First-principles data

Within MACE-MPA-0 (machine-learned potential), Cr3FeCo8 in Cm is found to have a formation energy of 0.05 eV/atom.
Within PET-OMat-S (machine-learned potential), Rb2SSe2 in Cmc21 is found to have a formation energy of -0.78 eV/atom.
Within AM05, Sr6AsP2At3 in C2/m (remark: doubtful: it includes the strain energy of another functional's geometry) is found to have a formation energy of -1.41 eV/atom.
BiInSe3 in Pnma was studied in BLYP (remark: doubtful: it includes the strain energy of another functional's geometry), where its formation energy equals -0.40 eV/atom.
PdCaO3 in P6322 was studied in DFT-LDA, where its formation energy equals -1.86 eV/atom.
GaBiO4 in Cmmm was studied in DFT (PBEsol), where its formation energy equals -1.30 eV/atom.
HgRb2O2 in I4/mmm was studied in r2SCAN meta-GGA, where its formation energy equals -1.16 eV/atom.
Ag3CaSr2 in P-3m1 was studied in DFT-LDA (remark: doubtful: it includes the strain energy of another functional's geometry), where its formation energy equals -0.24 eV/atom.
Within AM05, Zr4RuOs3Fe4Sn4 in P-43m (remark: doubtful: it includes the strain energy of another functional's geometry) is found to have a formation energy of -0.31 eV/atom.
Ga2GeTe in I-42d was studied in r2SCAN+rVV10 (remark: doubtful: it includes the strain energy of another functional's geometry), where its formation energy equals -0.22 eV/atom.
Pb4SrSe5 in Immm was studied in PET-OMat-S (machine-learned potential), where its formation energy equals -0.86 eV/atom.
Within MACE-MPA-0 (machine-learned potential), CdZnGe2As4 in P1 is found to have a formation energy of -0.13 eV/atom.
CuScGe in P-62m was studied in PET-OMAD-S (machine-learned potential), where its formation energy equals -0.72 eV/atom.
MnFeGe in Pnma was studied in mBEEF (remark: doubtful: it includes the strain energy of another functional's geometry), where its formation energy equals -0.22 eV/atom.
Within r2SCAN meta-GGA, Hg3Cd5Te8 in P-4 is found to have a formation energy of -0.43 eV/atom.
Within DFT (PBEsol), HfTi2Mn8Zn in P3m1 is found to have a formation energy of -0.23 eV/atom.
Zn2PdZr2 in P4/mbm was studied in r2SCAN meta-GGA, where its formation energy equals -0.44 eV/atom.
Within r2SCAN meta-GGA, LaIr2GaGe in P4/nmm is found to have a formation energy of -0.87 eV/atom.
half-Heusler CuMgSb was studied in r2SCAN meta-GGA, where its formation energy equals -0.34 eV/atom.
Within DFT-LDA, MgCaGe in P4/nmm (remark: doubtful: it includes the strain energy of another functional's geometry) is found to have a formation energy of -0.58 eV/atom.
Within r2SCAN+D3(BJ), SnGa2MgAs4 in I-42m (remark: doubtful: it includes the strain energy of another functional's geometry) is found to have a formation energy of -0.40 eV/atom.
Ti3GeC in Cmcm was studied in HSE06 hybrid DFT (remark: doubtful: it includes the strain energy of another functional's geometry), where its formation energy equals -0.89 eV/atom.
Sn2Ti5Zr in Pmm2 was studied in BEEF-vdW, where its formation energy equals -0.25 eV/atom.
Within r2SCAN+D3(BJ), GeO2 (germanium dioxide) in Pna21 (remark: doubtful: it includes the strain energy of another functional's geometry) is found to have a formation energy of -1.78 eV/atom. Experimentally, GeO2 (hexagonal, P3121) has a formation enthalpy of -551 kJ/mol (298 K).